With PBEsol on r2SCAN+rVV10 geometries, we obtain for a slab model of the tetragonal HfO2 (112) surface (P42/nmc, free-standing, 8 cation layers) (indexed on a 3.6 × 3.6 × 5.2 Å cell, at -3% biaxial strain, bare) (remark: not checked against measurements; it may have no barrier to the lower form; only metastable) a surface energy per unit area (mean of both faces, relative to the equally strained crystal) of 1.6 J/m^2, a total energy minus that of the strain-free bulk P21/c structure of 615.2 meV per cation and a magnitude of the vacuum potential step across the slab of 0.00 eV.